Within a mean-field microkinetic model on optB88-vdW//rev-vdW-DF2 (worse than guessing on published processes), thermally driven atomic layer deposition of Ni2Si via consecutive Ni(CO)4, SiCl4 and H2 doses on (100)-oriented, nickel-terminated δ-Ni2Si (unit cell with b < a < c) (doses: 10 Pa for 2 s then 100 Pa for 10 s then 100 Pa for 10 s, with 5 s purges) (remark: this model missed its lab check; growth from the precursor alone may be false; the model has no sink for the precursor's carbon, so any that stays limits growth; unlimited, CVD-like growth from an endless supply of gas, off the film's composition, with solid C favoured) is found to have a net Ni growth per cycle (100 °C) of 6400 atoms/nm², a net Si growth per cycle (100 °C) of 0.011 atoms/nm², a net Ni growth per cycle (200 °C) of 150000 atoms/nm², a net Si growth per cycle (200 °C) of 0.63 atoms/nm², a net Ni growth per cycle (300 °C) of 170000 atoms/nm² and a net Si growth per cycle (300 °C) of 1.6 atoms/nm².
Within PBE0-D3(BJ)//ωB97X-D3(BJ), the gas-phase dissociative ionization e⁻ + SiMe2(nPr) → SiMe2⁺ + nPr + 2 e⁻ (remark: not checked against measurements) is found to have a thermochemical threshold energy at 0 K of 10.21 eV.